* MoSiGe [No. 153]: HSE06 calculated direct band gap 0.962 eV, mh* (harmonic average over directions) 0.493 m_0, Voigt–Reuss–Hill shear modulus 148.8 GPa, E_Hill 361.0 GPa, c11 398.7 GPa, c12 76.38 GPa
* zincblende beryllium selenide, at a pressure of 20 GPa: DSH calculated direct band gap 6.513 eV [expt.: BeSe (zincblende, F-43m) at ambient pressure: smallest direct gap = 5.5 eV (direct gap at zone centre)]
* KBrCl2 [P63/mmc], on the lattice of RbBrCl2: HISS calculated direct band gap 4.393 eV
* LiCdAs [No. 186]: HSE12 calculated direct band gap 0.692 eV
* B₄PAsSb₂ [No. 25], at a pressure of 3 GPa: HLE17 calculated direct band gap 0.857 eV
* KSc₂NbO₆ [No. 146], at the lattice parameters of KLu₂NbO₆: HSE06 calculated direct band gap 5.061 eV
* ordered Cs₀.₅Rb₀.₅LiZnO₂ [No. 21], -2% strain applied along the [001] axis: TASK calculated direct band gap 4.248 eV
* SrIn2O4 [Pnma], +1.6% biaxial strain in the (001) plane: rMS-RPBEl calculated direct band gap 2.179 eV [expt.: unstrained SrIn2O4 (tunnel structure, Pnma): band gap = 3.6 eV]
* Mg3BN3 [P63/mmc], -1% biaxial strain in the (0001) plane: revM06 calculated direct band gap 4.426 eV
* Pb₆SeTe₅ [No. 12]: r²SCAN calculated direct band gap 0.991 eV
* Na2BaO2 [P-3m1]: LDA calculated direct band gap 2.786 eV
* rock-salt AgCl [Fm-3m], -0.8% uniaxial strain along [111]: r²SCAN calculated direct band gap 3.585 eV [expt.: unstrained AgCl (Fm-3m): smallest direct gap = 5.15 eV]